Task: estimate the rev-vdW-DF2 result for MoO<sub>2</sub>(HBr)(NH<sub>2</sub>)Br bound to the (001) face of β-Mo<sub>2</sub>N terminated by both molybdenum and nitrogen (remark: some starts fell apart, so it may be short-lived).
Answer: Mo-N bond length within the adsorbate 2.17 Å, N-H bond length within the adsorbate 1.02 Å and longest Mo-O bond length within the adsorbate 1.87 Å